compound	space group	theory	result	measured
HfV2Pd9	P4/mmm	r2SCAN+SOC	MAE density 0.027 MJ/m³; anisotropy energy E_ani 0.015 meV per magnetic atom	-
CaCu5-type YNi5	-	r2SCAN+SOC	MAE density 0.13 MJ/m³; anisotropy energy E_ani 0.013 meV per magnetic atom; magnetocrystalline anisotropy field μ₀H_A 1.2 T; magnetic hardness parameter κ 1.49; theoretical (BH)_max 15 kJ/m³	-
orthorhombic Cu2FeSe4	No. 74	r2SCAN+SOC	MAE density 0.054 MJ/m³; anisotropy energy E_ani 0.046 meV per magnetic atom	-
Ni3RhS6	R3	r2SCAN+SOC	MAE density -0.083 MJ/m³; anisotropy energy E_ani -0.027 meV per magnetic atom	-
tetragonal V2CoGa	No. 123	r2SCAN+SOC	MAE density 0.12 MJ/m³; anisotropy energy E_ani 0.037 meV per magnetic atom	-
tetragonal Sc2Fe	No. 139	r2SCAN+SOC	MAE density 0.0053 MJ/m³; anisotropy energy E_ani 0.0018 meV per magnetic atom	-
rhombohedral AlCr2VS6	No. 146	r2SCAN+SOC	MAE density -0.083 MJ/m³; anisotropy energy E_ani -0.030 meV per magnetic atom	-
trigonal RbK2GdV2O8	No. 164	r2SCAN+SOC	MAE density -0.022 MJ/m³; anisotropy energy E_ani -0.033 meV per magnetic atom	-
orthorhombic TaMnAl	No. 74	r2SCAN+SOC	MAE density 5.68 MJ/m³; anisotropy energy E_ani 1.6 meV per magnetic atom	-
orthorhombic Mn2Co3Zn	No. 65	r2SCAN+SOC	MAE density 0.22 MJ/m³; anisotropy energy E_ani 0.020 meV per magnetic atom; magnetocrystalline anisotropy field μ₀H_A 0.32 T; magnetic hardness parameter κ 0.30; theoretical (BH)_max 367 kJ/m³	-
orthorhombic Sc3CoCu2	No. 65	r2SCAN+SOC	MAE density 0.031 MJ/m³; anisotropy energy E_ani 0.019 meV per magnetic atom	-
MnGeOS	P4/nmm	r2SCAN+SOC	MAE density -0.32 MJ/m³; anisotropy energy E_ani -0.13 meV per magnetic atom	-
tetragonal Mg2FeRh4Sn	No. 123	r2SCAN+SOC	MAE density -0.25 MJ/m³; anisotropy energy E_ani -0.18 meV per magnetic atom	-
Fe12GaSi3	R-3m	r2SCAN+SOC	MAE density 0.40 MJ/m³; anisotropy energy E_ani 0.038 meV per magnetic atom; magnetocrystalline anisotropy field μ₀H_A 0.57 T; magnetic hardness parameter κ 0.40; theoretical (BH)_max 540 kJ/m³	-
CaMnFeGe2	I-4m2	r2SCAN+SOC	MAE density 0.51 MJ/m³; anisotropy energy E_ani 0.14 meV per magnetic atom	-
monoclinic GeVSe3	No. 11	r2SCAN+SOC	MAE density 0.11 MJ/m³; anisotropy energy E_ani 0.072 meV per magnetic atom	-
monoclinic Nb6CoRu5	No. 12	r2SCAN+SOC	MAE density 0.037 MJ/m³; anisotropy energy E_ani 0.043 meV per magnetic atom	-
Fe2NiRh	Cmmm	r2SCAN+SOC	MAE density 0.043 MJ/m³; anisotropy energy E_ani 0.0045 meV per magnetic atom	-
Ca2MnO4	Pbam	r2SCAN+SOC	MAE density 0.094 MJ/m³; anisotropy energy E_ani 0.048 meV per magnetic atom	-
tetragonal Mn2Pt9Al	No. 123	r2SCAN+SOC	MAE density 0.34 MJ/m³; anisotropy energy E_ani 0.19 meV per magnetic atom	-
YTi	Pbcm	r2SCAN+SOC	MAE density 0.031 MJ/m³; anisotropy energy E_ani 0.0099 meV per magnetic atom	-
Rb2TcBr6	Fm-3m	r2SCAN+SOC	MAE density 0.0014 MJ/m³; anisotropy energy E_ani 0.0025 meV per magnetic atom	-
C14H10MnN6Ni	C2/m	r2SCAN+SOC	MAE density 0.0012 MJ/m³; anisotropy energy E_ani 0.0029 meV per magnetic atom	-
V3CrMn2	P4/mmm	r2SCAN+SOC	MAE density 0.064 MJ/m³; anisotropy energy E_ani 0.0051 meV per magnetic atom	-
tetragonal MnCoZn	No. 107	r2SCAN+SOC	MAE density 0.17 MJ/m³; anisotropy energy E_ani 0.020 meV per magnetic atom	-
FeNi3	C2/m	r2SCAN+SOC	MAE density 0.18 MJ/m³; anisotropy energy E_ani 0.012 meV per magnetic atom; magnetocrystalline anisotropy field μ₀H_A 0.33 T; magnetic hardness parameter κ 0.35; theoretical (BH)_max 272 kJ/m³	FeNi3 (Pm-3m): magnetic anisotropy constant = -0.0025 MJ/m³ (K1, atomically ordered)
monoclinic Cr2N	No. 14	r2SCAN+SOC	MAE density 0.22 MJ/m³; anisotropy energy E_ani 0.021 meV per magnetic atom	-
rhombohedral Cu2Cr3HfSe8	No. 166	r2SCAN+SOC	MAE density -0.14 MJ/m³; anisotropy energy E_ani -0.084 meV per magnetic atom	-
tetragonal Zr5Mn4Pd	No. 123	r2SCAN+SOC	MAE density 0.32 MJ/m³; anisotropy energy E_ani 0.094 meV per magnetic atom	-
Mo2FeNi6	C2/m	r2SCAN+SOC	MAE density 0.046 MJ/m³; anisotropy energy E_ani 0.030 meV per magnetic atom	-
tetragonal Rh2PdPt9	No. 123	r2SCAN+SOC	MAE density -1.08 MJ/m³; anisotropy energy E_ani -0.61 meV per magnetic atom	-
tetragonal Ba2Fe2O5	No. 123	r2SCAN+SOC	MAE density -0.54 MJ/m³; anisotropy energy E_ani -0.22 meV per magnetic atom	-